compound & system & method & remark & result \\
\hline
TiO$_{2}$:Al (rutile, 2 Al_Ti + 1 V_O in 16 f.u.) & lowest arrangement found, (110) film strained 50% of the way to the lattice of RuO2, space group Cm & r2SCAN+rVV10 & not checked against measurements; the rutile cell can't hold a distortion that may lower it; for one orientation of the dopants & share of O in the valence band edge 0.99; share of Ti in the conduction band edge 0.95; share of O in the conduction band edge 0.05 \\
perovskite-type BaZrO$_{3}$ & (110) film at +2% biaxial strain, space group Ibam & r2SCAN+rVV10 & not checked against measurements & share of O in the valence band edge 0.99; share of Zr in the conduction band edge 0.88; share of Ba in the conduction band edge 0.08 \\
anatase TiO$_{2}$ supercell of 16 formula units with 1 Ti replaced by Ca and 2 H added interstitially & lowest arrangement found, stress-free, space group C2 & r2SCAN+rVV10 & not checked against measurements & share of O in the valence band edge 0.97; share of Ti in the conduction band edge 0.96 \\
TiO$_{2}$ (anatase, 16 f.u.) with Ti partially replaced by 2 Sc and 1 W & lowest arrangement found, stress-free, space group P-4m2 & r2SCAN+rVV10 & not checked against measurements; functionals give different space groups & share of O in the valence band edge 0.97; share of Ti in the conduction band edge 0.97 \\
perovskite (BaTiO$_{3}$)_8 containing 3 substitutional Hf at Ti positions & one quasi-random cell, stress-free, space group Cm & r2SCAN+rVV10 & not checked against measurements & share of O in the valence band edge 0.99; share of Ti in the conduction band edge 0.82; share of Hf in the conduction band edge 0.09; share of O in the conduction band edge 0.08 \\
TiO$_{2}$:Lu (rutile, 2 Lu_Ti + 1 V_O in 12 f.u.) & lowest arrangement found, stress-free, space group Pm & r2SCAN+rVV10 & not checked against measurements; the rutile cell can't hold a distortion that may lower it; 4f levels left out & share of O in the valence band edge 0.98; share of Ti in the conduction band edge 0.89; share of O in the conduction band edge 0.09 \\
anatase TiO$_{2}$ with 1 Ti replaced by Hf in a supercell of 8 formula units & (101) film at -2% biaxial strain, space group Cm & r2SCAN+rVV10 & not checked against measurements & share of O in the valence band edge 0.97; share of Ti in the conduction band edge 0.97 \\